Simulation summary

* non-crystalline In–Ga–Zn oxide with [In]:[Ga]:[Zn] = 1:1:2, Ga atom (bonded to 4 O; 3.86 Å from the defect) at interstitial H (charge -1; as H on metal; nearest metals In at 1.8 Å, In at 1.9 Å, Zn at 2.2 Å, Zn at 2.9 Å and Zn at 3.2 Å): r²SCAN (remark: not checked against measurements; a learned potential made the glass; usually not the lowest form at this charge; includes a lasting rearrangement of the glass; without the cell's charged background, about 0.2 eV higher per unit of positive charge; with the core hole its sign may differ) Ga 1s XPS binding energy shift (initial-state approximation) referenced to the mean of all Ga sites in the defect-free film 0.21 eV, initial-state gallium 1s core-electron binding energy minus that of the same atom without the defect -0.28 eV
* amorphous InGaZnO4, Zn atom (bonded to 4 O; 3.24 Å from the defect) at an O vacancy (charge 0; the missing O was bonded to 2 In, 1 Ga and 1 Zn; nearest metals In at 2.0 Å, In at 2.1 Å, Ga at 2.4 Å, Zn at 2.4 Å and In at 3.2 Å): HSE06 on r2SCAN geometries (remark: such values missed their lab check; a learned potential made the glass) ⁶⁷Zn quadrupolar coupling constant C_Q 19.3 MHz
* Ta single atom + V_Se(top) + V_Se(bottom), nearest pair, in free-standing 1T-PtSe2 monolayer, adsorbed state, 46-atom supercell of the sheet: HSE06+rVV10 on r2SCAN+rVV10 geometries E_HOMO − E_vac (atom side) -5.51 eV, lowest unoccupied eigenvalue aligned to the electrostatic vacuum potential on the atom's side -4.70 eV
* CH2C(O)CHCC(C)CC* dissociation to CHC(O)CHCC(C)CC* + H* at the (10-11) surface of ruthenium: optB88-vdW//rev-vdW-DF2 (remark: the same calculation in rev-vdW-DF2 missed its lab check) barrier height from the adsorbed reactant to the transition state 0.67 eV
* TiN (titanium nitride) in Fm-3m, Na diffusion via vacancies, occupying the Ti lattice site, associated with a missing Ti atom: optB86b-vdW on r2SCAN geometries (remark: not checked against measurements; activation energies built on it missed their lab check) migration energy for three-dimensional diffusion 3.80 eV, E_saddle,max (solute hops) − E_min (solute–vacancy pair) 2.54 eV
* cluster of 4 Ta atoms on freestanding single-layer MoS2 with one S vacancy per 16 top-layer S sites, lowest-energy isomer identified, without surface reaction: HSE06+D3(BJ)//r2SCAN+rVV10 (remark: the same calculation in r2SCAN+rVV10 missed its lab check; each separated part has a vacancy of its own; rests on an intact structure that is metastable against reacting with the surface; the flat form isn't level) per-atom dissociation energy of the supported cluster into isolated adatoms -0.54 eV, dissociation energy into adsorbed 2-atom and 2-atom clusters 0.54 eV
* reaction Mo(CO)2(PF3)(g) → Mo(CO)(PF3)(g) + CO(g): ωB97M-V//ωB97X-D3(BJ) (remark: not checked against measurements; far from the other functionals; a ground state's spin is unsure) 0 K bond dissociation energy 2.46 eV
* amorphous SiO2 surface with an OH density of 4.1 nm⁻², reaction O-H* + MoCl5 → O-MoCl4* + HCl at a full inhibitor layer of 1,2,4-triazole (bound by triazole + OH* → C2H2N3* + H2O; 3.4 per nm²), 1.45 nm² supercell, gas pressure 10 Pa: transition-state theory on HSE06-D3(BJ)//r2SCAN+rVV10 (remark: not checked against measurements; one patch of a glass that a learned potential made; the slab has a lower form; with estimated vibrations) log10 of the site-normalized net reaction rate in s⁻¹ at 250 °C, with competing channels neglected -22.6, log10 of the site-normalized net reaction rate in s⁻¹ at 400 °C, with competing channels neglected -17.6, log10 of the site-normalized net reaction rate in s⁻¹ at 550 °C, with competing channels neglected -14.5
* gaseous AsH2(SMe), name: (methanethiolato)arsine: PBE0-D3(BJ)//ωB97X-D3(BJ) (remark: not checked against measurements) ionisation energy (vertical) 8.92 eV, adiabatic ionisation potential (AIP) 8.46 eV, adiabatic electron affinity 0.12 eV, vertical detachment energy of the anion 1.22 eV
* non-crystalline In–Ga–Zn oxide with [In]:[Ga]:[Zn] = 2:2:1, O atom (of a hydroxyl; neighbours In at 2.17 Å (which has 6 O), In at 2.26 Å (5 O), In at 2.46 Å (6 O); H at 0.988 Å; 0.99 Å from the defect) at interstitial H (charge -1; as a hydroxyl; nearest metals Zn at 2.5 Å, In at 2.6 Å, In at 2.6 Å, Zn at 2.9 Å and Ga at 3.0 Å): r²SCAN (remark: such values missed their lab check; a learned potential made the glass; metals trap two of the electrons, and in HSE06 such forms are almost never as stable as charge +1; includes a lasting rearrangement of the glass) NQCC C_Q for ¹⁷O -5.67 MHz, electric-field-gradient (EFG) asymmetry η 0.76
* bare Mo(110) surface, C atom (bonded to H, 2 C and Ru; one of 4 alike) of intact adsorbed tricarbonyl(1,3-cyclohexadiene)ruthenium, at a coverage of 0.89/nm²: r2SCAN ΔSCF on r2SCAN+rVV10 geometries (remark: its lab check passed, but had no case like this; a charge-transfer final state, so the main line may lie higher) binding energy E_b of the carbon 1s level with respect to the Fermi energy after calibration to one experimental line 284.02 eV
* pristine Cu(111), reaction [C5H7O2]* + Ru(tmm)(CO)3 → [C5H7O2]Ru(tmm)(CO)2* + CO (Ru(tmm)(CO)3 = tricarbonyl(trimethylenemethane)ruthenium) at a full inhibitor layer of acetylacetone (enol) (bound by Hacac → C5H7O2* + ½ H2; 2.7 per nm²), 1.48 nm² supercell, gas pressure 10 Pa: transition-state theory on optB88-vdW//r2SCAN+rVV10 (remark: not checked against measurements; from a constrained structure, not a true saddle; with estimated vibrations) log10(k/s⁻¹) from the adsorbed state at 250 °C -5.5
* gas-phase dissociative ionization e⁻ + SnMe(NMe2) → Sn(NMe2)⁺ + CH3 + 2 e⁻: CCSD(T)//ωB97X-D3(BJ) (remark: not checked against measurements) thermochemical threshold at 0 K 8.76 eV
* gas-phase electron-impact dissociative ionization e + MoH2F → MoHF⁺ + H + 2e: B2GP-PLYP-D3(BJ)//ωB97X-D3(BJ) (remark: not checked against measurements) thermochemical threshold at 0 K 11.02 eV
* SiCl2N(CH3)2* dissociation into N(CH3)2* + SiCl2* on the silicon-terminated (210) surface of TiSi (b < c < a setting): harmonic transition-state theory on RPBE//rev-vdW-DF2 log10 k_fwd (s⁻¹) at 200 °C 7.6, log10 k_fwd (s⁻¹) at 300 °C 8.6, log10 k_fwd (s⁻¹) at 400 °C 9.4, log10 k_b (s⁻¹ per site, unit coverages) at 300 °C 11.8
* hydroxylated (-111)-oriented monoclinic HfO2 surface with 2.3 × 10¹⁴ terminal and 2.3 × 10¹⁴ bridging OH per cm², band of the bend of OH bonded to two Hf (the 2nd highest in wavenumber of 5 such; one mode per cell) at the reacting site after the step O-HfCl3* + H2O → O-HfCl2(OH)* + HCl (earlier: HfCl4 binds at O-H and loses Cl as HCl), in-plane cell area of 1.3 nm²: GGA-PBEsol (remark: not checked against measurements; the product may have lower forms) I_IR per cell (E ⊥ surface) 78 km/mol